[DFT (r2SCAN)] intermetallic NiCu (P4/nmm): local magnetic moment on Ni = 0.69 Bohr magnetons
[DFT (r2SCAN)] Pd8GeSb2 (Immm): ρλ figure of merit along the worst transport axis = 24.5 ×10⁻¹⁶ Ω m²
[r2SCAN+rVV10] La5As4Br (I4/m): ρλ figure of merit along the worst transport axis = 27.2 ×10⁻¹⁶ Ω m²
[DFT (r2SCAN)] intermetallic SrPd4Au8 (I4/mmm): reflectivity for light of wavelength 450 nm = 48 %, reflectivity for light of wavelength 550 nm = 51 %, reflectivity for light of wavelength 633 nm = 54 %, reflectivity for light of wavelength 650 nm = 55 %
[hybrid DFT (HSE06)] Ca2Pd3Si (calcium palladium silicide) (R-3m): calculated Eg = 0.00 eV
[r2SCAN shifted to the HSE06 gap + spin-orbit coupling] RaPo (Fm-3m): refractive index in the long-wavelength limit = 2.56, optical permittivity ε_opt = 6.56, 589 nm refractive index = 2.93, direct absorption edge (α = 1 μm⁻¹) = 1.56 eV, calculated onset energy in excess of the band gap Eg = 0.07 eV, direct absorption edge (α = 10 μm⁻¹) = 2.12 eV
[DFT (r2SCAN)] YRu2Zn2B (P4/mmm): main component Vzz of the EFG tensor at Zn = -1.07 ×10²¹ V/m², quadrupole asymmetry parameter for zinc = 0.00, magnitude of CQ(Zn) = 3.16 MHz, position of the highest-frequency peak in the zinc NQR spectrum = 0.948 MHz, main component Vzz of the EFG tensor at B = 1.54 ×10²¹ V/m², quadrupole asymmetry parameter for boron = 0.00
[DFT (r2SCAN)] intermetallic YMg3Ni7Rh (R3m): main component Vzz of the EFG tensor at Y = 0.72 ×10²¹ V/m², quadrupole asymmetry parameter for yttrium = 0.00, main component Vzz of the EFG tensor at Rh = -9.83 ×10²¹ V/m², quadrupole asymmetry parameter for rhodium = 0.00
[DFT (r2SCAN)] intermetallic Sr5AgAu2 (I4/mcm): average volume of strontium atoms by Bader partitioning = 25.3 Å³, average volume of silver atoms by Bader partitioning = 58.6 Å³, average volume of gold atoms by Bader partitioning = 43.0 Å³
[DFT (r2SCAN)] NiRhAuSn (F-43m): plasma frequency = 5.75 eV, root-mean-square Fermi velocity = 5.49 ×10⁵ m/s, resistivity–mean free path product (ρλ) = 8.84 ×10⁻¹⁶ Ω m²
[r2SCAN+rVV10] Sc3Se4 (R-3m): unscreened Drude plasma energy = 2.45 eV, smallest principal value of unscreened ħω_p = 0.70 eV, lowest plasmon energy ħω_pl = 18.26 eV, interband threshold energy Eib = 0.53 eV, opaque-surface solar absorptance α_sol = 70 %, visible transmittance T_vis at a film thickness of 10 nm = 61 %
[DFT (r2SCAN)] SrSeO4 (I4_1/amd): elastic tensor component C11 = 123 GPa, elastic tensor component C12 = 14.4 GPa, elastic tensor component C13 = 40.8 GPa, elastic tensor component C33 = 171 GPa, elastic tensor component C44 = 26.9 GPa, elastic tensor component C66 = 2.3 GPa